Computed values

Within r²SCAN+rVV10, the (1-10) facet of CaAs2P in P-1, #2 is found to have a work function φ of 4.95 eV.
Within DFT-r2SCAN, the (11-1) facet of Sr2YTaO6 (strontium yttrium tantalate) in P2_1/c, #14 is found to have a surface formation energy of 1.21 J m⁻².
PbCeN in P4/nmm, #129 was studied in DFT-r2SCAN, where its ΔH_f equals -1.17 eV atom⁻¹.
Within an optimally tuned hybrid with spin-orbit coupling, Ba2Ti3Nb4O18 in P2_1/c, #14 is found to have a calculated VBM–CBM gap of 4.70 eV.
TiVAl2 in P4/mmm, #123 was studied in DFT-r2SCAN, where its G equals 67 GPa and its modulus of elasticity in tension equals 169 GPa.
Within DFT-r2SCAN, CaHfPt in P4/nmm is found to have a cell volume per atom of 25.1 Å³ per atom.
Within DFT-r2SCAN, the (100) facet of Y3O4Br in Cmcm, #63 is found to have a surface formation energy of 0.97 J m⁻².
The (103) facet of Ca2Pt7GaP3 in I-4m2, #119 was studied in DFT-r2SCAN, where its surface formation energy equals 1.25 J m⁻².
Within DFT-r2SCAN, Sn2Si2O7 in P-1, #2 is found to have a cell volume per atom of 12.6 Å³ per atom.
Within r²SCAN+rVV10, Sc4Se5S in C2/m is found to have a density of 4.31 g/cm^3, an energy relative to competing phases of 90 meV atom⁻¹, an E_coh of 5.27 eV atom⁻¹ and a total density of states (TDOS) at E_F of 0.06 per eV per atom.
ZrW2O8 (zirconium tungstate) in P2_13, #198 was studied in DFT-r2SCAN, where its G equals 32 GPa and its modulus of elasticity in tension equals 88 GPa.
The (100) facet of ordered ZnSn0.5Si0.5As2 in I-4, #82 was studied in DFT-r2SCAN (remark: on (100), C next to Sn and Zn, O to Sn, at a higher saddle than the lowest, with the bond at 1.27 Å), where its r2SCAN transition-state energy for CO2 dissociation equals 0.82 eV.
Within DFT-r2SCAN, Cu2NiF9 in P321, #150 is found to have a density of 4.29 g/cm^3, an energy relative to competing phases of 80 meV atom⁻¹ and an E_coh of 3.37 eV atom⁻¹.
Ca2CuO2Cl2 (calcium copper oxychloride) in I4/mmm, #139 was studied in r²SCAN+rVV10, where its bulk modulus equals 70 GPa.
Within DFT-r2SCAN, Ca3Pd4As4 in Pmmm, #47 is found to have a ΔH_f of -0.97 eV atom⁻¹.
K2NiF4-type potassium tetrafluorozincate was studied in DFT-r2SCAN, where its ε_∞ (r2SCAN) equals 2.11.